a Li6Mn2ON2S(11-20) slab in R3m was studied in r2SCAN meta-GGA, where its E_surf equals 0.64 J/m2.
a MgB10H8(11-1) slab in C2/c was studied in r2SCAN meta-GGA (remark: may be polar), where its E_surf equals 0.52 J/m2.
a Li4SrIn4Ge4(10-13) slab in P-3m1 was studied in r2SCAN meta-GGA, where its E_surf equals 0.55 J/m2.
The (001) surface of Cs2Hg(TeO3)2 in C2/m was studied in r2SCAN meta-GGA, where its E_surf equals 0.20 J/m2.
Within r2SCAN meta-GGA, a Cs2SiAs2(110) slab in Ibam is found to have an E_surf of 0.14 J/m2.
an orthorhombic SrTcO3(010) slab was studied in r2SCAN meta-GGA, where its E_surf equals 1.39 J/m2.
The (101) surface of BeB2O4 in Pna21 was studied in r2SCAN meta-GGA, where its E_surf equals 1.36 J/m2.
Within r2SCAN meta-GGA, a Sr3Ca3Al4Te2O18(01-13) slab in P321 (remark: may be polar) is found to have an E_surf of 1.44 J/m2.
Within r2SCAN+rVV10, a Bi3SbTe6(001) slab in P21/m is found to have an E_surf of 0.25 J/m2.
Within r2SCAN+rVV10, the (123) surface of Ag2HgGeTe4 in I-4 (remark: may be polar) is found to have an E_surf of 0.43 J/m2.
a Th14Hf7TiO44(50-1) slab in P1 was studied in r2SCAN meta-GGA, where its E_surf equals 1.41 J/m2.
Within r2SCAN+rVV10, the (100) surface of Bi2Mg8Te5 in C2 is found to have an E_surf of 0.54 J/m2.
The (21-30) surface of hexagonal Mn3Ge in P63/mmc was studied in r2SCAN meta-GGA, where its E_surf equals 1.43 J/m2.
a LiGa4PbAs3(210) slab in P-43m was studied in r2SCAN meta-GGA, where its E_surf equals 0.43 J/m2.
The (11-22) surface of Ni3PdP2 in P-62m (no spin) was studied in r2SCAN meta-GGA, where its E_surf equals 0.97 J/m2.
a PbBiTe3(20-25) slab in R-3 was studied in r2SCAN+rVV10 (remark: perhaps lowered by a distortion), where its E_surf equals 0.18 J/m2.
The (110) surface of NO2 in P-1 was studied in r2SCAN+rVV10, where its E_surf equals 0.20 J/m2.
a BiCr2O5(110) slab in P21/c was studied in r2SCAN meta-GGA, where its E_surf equals 1.10 J/m2.
Within r2SCAN meta-GGA, a Na2HgZnBr4(213) slab in I-42m (remark: perhaps lowered by a distortion) is found to have an E_surf of 0.09 J/m2.
a Zn2SiO4 phase III(310) slab was studied in r2SCAN meta-GGA, where its E_surf equals 0.91 J/m2.
Within r2SCAN+rVV10, the (110) surface of Zn3TeSe2 in I-4m2 is found to have an E_surf of 0.62 J/m2.
The (211) surface of Tl2Sn2S3 in I213 was studied in r2SCAN+rVV10, where its E_surf equals 0.31 J/m2.
a PaMnCoSi2(103) slab in P4/nmm was studied in r2SCAN meta-GGA, where its E_surf equals 1.79 J/m2.
a Sc3Co4Pd2In3(11-20) slab in P-3m1 was studied in r2SCAN meta-GGA, where its E_surf equals 1.55 J/m2.